DFT results

| Compound | Case | Theory | Remark | Effective activation barrier E_eff (maximum height of any state above any preceding state, desorption included) [eV] |
|---|---|---|---|---|
| α-cristobalite SiO2(101) with 4.9 single silanols per nm² | reaction O-H* + SiH3(NSi2H6) → O-SiH2(NSi2H6)* + H2 (first ligand exchange), 1.63 nm² cell | HSE06-D3(BJ)//r²SCAN+rVV10 with a CCSD(T) cluster correction | r2SCAN+rVV10 missed its lab check on barriers; includes a rearrangement after desorption | 1.62 |